First-principles data

AsPO4 in No. 63 was studied in r2SCAN, where its E_form equals -1.78 eV per atom.
Zr2InZn in No. 123 was studied in PBEsol, where its E_form equals -0.33 eV per atom.
Within PBEsol, Au2SnSb in R-3m is found to have an E_form of -0.10 eV per atom.
MgFeNi2C in No. 123 was studied in MS-PBEl (remark: doubtful: it includes the strain energy of another functional's geometry), where its E_form equals 0.00 eV per atom.
Within PET-OMat-S (machine-learned potential), ordered In0.5Ga0.25Al0.25N in No. 82 is found to have an E_form of -0.45 eV per atom.
ordered TlGaS1.5Se0.5 in No. 160 was studied in SevenNet-l3i5+D3(BJ) (machine-learned potential), where its E_form equals -0.38 eV per atom.
chalcopyrite AgInS2 in No. 122 was studied in r²SCAN+rVV10, where its E_form equals -0.61 eV per atom.
Within r²SCAN-L, ordered Mg0.75Zn0.25O in No. 187 is found to have an E_form of -2.52 eV per atom.
TaNi2 in Cmmm was studied in PBEsol, where its E_form equals -0.17 eV per atom.
Within HSE06, Ba3SiS5 in No. 140 (remark: doubtful: it includes the strain energy of another functional's geometry) is found to have an E_form of -1.91 eV per atom.
Within LAK, BaSn2O3 in C2/c (remark: doubtful: it includes the strain energy of another functional's geometry) is found to have an E_form of -2.06 eV per atom.
In3GaN2SbP in No. 8 was studied in PET-OMAD-S (machine-learned potential), where its E_form equals 0.06 eV per atom.
When Bi2Se2Te (R-3m) is measured, the formation enthalpy is -128 kJ/mol. Bi2Se2Te in I4/mmm was studied in PBEsol, where its E_form equals -0.06 eV per atom.
Within RPA@r²SCAN, AgAl in No. 123 is found to have an E_form of 0.04 eV per atom.
Within HSE06, HgGaAsS in R3m is found to have an E_form of -0.39 eV per atom.
SrZn2TeO6 in No. 148 was studied in MACE-MPA-0+D3(BJ) (machine-learned potential), where its E_form equals -1.87 eV per atom.
WReS3Te in P3m1 was studied in r²SCAN+D3(BJ)-ATM, where its E_form equals -0.54 eV per atom.
ZrSc3Fe2Pd2 in No. 107 was studied in PBEsol, where its E_form equals -0.54 eV per atom.
B4AlSb3As2 in No. 44 was studied in SevenNet-0 (machine-learned potential), where its E_form equals 0.20 eV per atom.
Within MACE-MPA-0 (machine-learned potential), LuGaAl2O6 in No. 160 is found to have an E_form of -2.90 eV per atom.
BaCa2P2 in No. 164 was studied in PBEsol, where its E_form equals -1.14 eV per atom.
Within PET-MAD-S 1.6 (machine-learned potential), Pb2SnGeP4 in I-4 is found to have an E_form of 0.09 eV per atom.
Within WC, Mg4GeS5 in No. 79 is found to have an E_form of -1.30 eV per atom.
Within rVV10, La6CuAuGa4 in I4/mmm (remark: doubtful: it includes the strain energy of another functional's geometry) is found to have an E_form of -0.52 eV per atom.
Within PET-OMAD-S (machine-learned potential), ZrPtIn in No. 194 is found to have an E_form of -0.77 eV per atom.
Within PBEsol, ordered In0.6Ga0.4P0.8Sb0.2 in No. 8 is found to have an E_form of -0.22 eV per atom.
Within LDA, Ni2CuAl5 in No. 6 (remark: doubtful: it includes the strain energy of another functional's geometry) is found to have an E_form of -0.32 eV per atom.
Within PBEsol, Ti4Ru in I4/m is found to have an E_form of -0.32 eV per atom.
LaAgIn3 in No. 107 was studied in r2SCAN, where its E_form equals -0.47 eV per atom.
In the lab, Mg2SiO4 (forsterite, Pnma) shows a formation enthalpy of -2178.5 kJ/mol (298 K). Mg2SiO4 in No. 122 was studied in r2SCAN, where its E_form equals -3.07 eV per atom.
Within optB88-vdW, Lu2PdAl6 in P-3m1 (remark: doubtful: it includes the strain energy of another functional's geometry) is found to have an E_form of -0.53 eV per atom.
TaV2C3 in No. 129 was studied in PET-OMat-S (machine-learned potential), where its E_form equals -0.49 eV per atom.